[r²SCAN+rVV10] Pb2Bi2Se5 (No. 164): average volume per atom = 29.0 Å³/atom
[r²SCAN+U and HSE06] TiV2O6 (Cm) (remark: signs depend on the cell's orientation): piezoelectric charge constant (d31) = -0.4 pC/N, piezoelectric charge constant (d32) = -0.4 pC/N, piezoelectric charge constant (d33) = -7.3 pC/N, piezoelectric charge constant (d35) = -9.4 pC/N
[r²SCAN+rVV10] BN (boron nitride) (No. 187): highest phonon frequency ω_max = 1622 1/cm, ωLO,max at Γ = 1622 1/cm, phonon band centre = 841 1/cm, Debye temperature ΘD based on the mean phonon frequency ⟨ω⟩ = 1614 K, widest gap in the phonon density of states = 18 1/cm, zero-point energy correction = 156.4 meV/atom; vs experiment: BN (cubic, zinc blende, F-43m): zone-centre LO phonon 1305 cm⁻¹ (298 K, Raman scattering); BN (zincblende, F-43m): Debye temperature 1700 K
[r2SCAN] CaSc2HfS6 (R3): stiffness matrix element C11 = 124 GPa, stiffness matrix element C12 = 64.1 GPa, stiffness matrix element C13 = 55.2 GPa, stiffness matrix element C33 = 119 GPa, stiffness matrix element C44 = 38.7 GPa, stiffness matrix element C14 = -3.6 GPa
[HSE06 + SOC] chalcopyrite InGaP2, free holes: S (900 K, doping 1e+18 cm⁻³) = 679 μV/K, S (900 K, doping 1e+19 cm⁻³) = 481 μV/K, S (900 K, doping 1e+20 cm⁻³) = 288 μV/K, S (900 K, doping 1e+21 cm⁻³) = 118 μV/K
[HSE06 + SOC] CsZn2(BO3)Cl2 (R32), electrons: maximum PF/τ at 300 K = 2.9 ×10¹⁰ W/(m K² s), maximum PF/τ at 600 K = 7.9 ×10¹⁰ W/(m K² s), maximum PF/τ at 900 K = 14 ×10¹⁰ W/(m K² s)
[r2SCAN] Pd5TlP (No. 123): Drude plasma energy = 3.3 eV, ⟨v_F²⟩^(1/2) = 0.68 ×10⁶ m/s, ħω_ln = 13 meV, α²F(ω)/ω-weighted RMS phonon energy = 18 meV, Eliashberg function moment 2∫ω α²F(ω) dω = 43 meV², λ-weighted median phonon energy = 12 meV
[r²SCAN+U] BaYCoMnO5 (No. 8): Ba phonon band center = 98 1/cm, Y phonon band center = 164 1/cm, Co phonon band center = 225 1/cm, Mn phonon band center = 267 1/cm, O phonon band center = 346 1/cm
[r2SCAN] HfZrRh2Sb2 (No. 160), evaluated at temperature T = 600 K: frequency ω at which the normalized cumulative κL of 100 nm grains reaches 50% = 86 1/cm, frequency ω at which the normalized cumulative κL of 100 nm grains reaches 90% = 146 1/cm
[r2SCAN] C (Fd-3m), at 600 K: frequency at 50% cumulative lattice thermal conductivity = 644 1/cm, frequency at 90% cumulative lattice thermal conductivity = 908 1/cm
[r2SCAN] NiAs-type nickel selenide: magnetic moment per atom = 0.00 Bohr magnetons per atom
[r²SCAN + SOC] Y2Cu2O2TeSe (No. 99), free holes: S (600 K, doping 1e+18 cm⁻³) = 658 μV/K, S (600 K, doping 1e+19 cm⁻³) = 462 μV/K, S (600 K, doping 1e+20 cm⁻³) = 281 μV/K, S (600 K, doping 1e+21 cm⁻³) = 134 μV/K